crystal, space group, method, remark, formation enthalpy [eV atom⁻¹]
WMoS2Se2, P-6m2, SevenNet-l3i5 (machine-learned potential), doubtful: it includes the strain energy of another functional's geometry, -0.74
Ba4N2Se, Cmcm, r2SCAN, -, -1.05
cesium sodium phosphide (Cs2NaP), P63/mmc, vdW-DF3-opt2, -, -0.31
CdAlSiN3, P21, MS-B86bl, -, -0.75
AlCuZn2 intermetallic, P63/mmc, PET-MAD-S 1.6 (machine-learned potential), -, 0.03
niobium titanium germanide (NbTi3Ge2), I4mm, optB88-vdW, -, -0.50
TaPt8, I4/mmm, r2SCAN+SOC, -, -0.41
zirconium tungsten aluminum carbide (ZrW2AlC2), P63/mmc, r2SCAN, -, -0.40
SrMgAsO4F, C2/c, r2SCAN+D3(BJ)-ATM, doubtful: it includes the strain energy of another functional's geometry, -2.77
ReIn, P6/mmm, AM05, -, 0.44
sodium cadmium antimonide (NaCdSb), P63/mmc, PBEsol, -, -0.25
sodium strontium aluminum fluoride (NaSrAlF6), P312, LDA, -, -3.74